First-principles data

Task: estimate the r²SCAN+SOC result for Sc$_2$CoIn (P4/mmm, No. 123) (-1.5% biaxial strain in the (100) plane).
Answer: electronic density of states near the Fermi level (within about 0.2 eV) 0.421 states/eV per atom, highest spin magnetic moment among all atomic sites 1.537 μB and largest magnitude of the atomic orbital moment μ$_L$ 0.046 μB

Task: estimate the r2SCAN result for Nb$_2$Ti$_3$Ir (R-3m, No. 166) (remark: without LO-TO splitting).
Answer: highest Γ-point phonon frequency 417 1/cm

Q: What does HSE03 give for YCl (R-3m) (remark: doubtful: a missing or small moment may come from starting with too little spin, or none)?
A: The min. optical phonon freq. at Γ (imag. as negative) is -96.93 1/cm.

Q: What does PBEsol give for SnSe$_2$ (Fdd2, No. 43)?
A: The highest zone-center phonon frequency of the computed cell is 240.2 1/cm.

Task: estimate the PET-OMat-S (machine-learned potential) result for ScCo2Al (Fm-3m).
Answer: min. optical phonon freq. at Γ (imag. as negative) 208.3 1/cm

Q: What does rVV10 give for SnAs$_2$Se$_4$ (R-3m, No. 166)?
A: The bulk elastic modulus is 45 GPa.

Q: What does r²SCAN+D3(BJ) give for YInS$_3$ (Cmc2$_1$, No. 36)?
A: The volume is 25.8 Å³/atom.

Task: estimate the r2SCAN result for NaAgHgSiSeTe$_3$ (P1, No. 1).
Answer: volume 31.1 Å³/atom